First-principles data

| compound | system | theory | remark | energy relative to the average of the states with one more and one fewer electron (positive means this form is never stable) [eV] |
|---|---|---|---|---|
| amorphous In-Ga-Zn-O (In:Ga:Zn = 1:2:1) | O vacancy holding one H (charge 0; as H on metal; the missing O was bonded to 2 Ga and 1 Zn; nearest metals Zn at 1.7 Å, Ga at 1.9 Å, Ga at 1.9 Å, Ga at 3.1 Å and Zn at 3.3 Å) | HSE | not checked against measurements; a learned potential made the glass; it may ionize in a larger cell | 1.00 |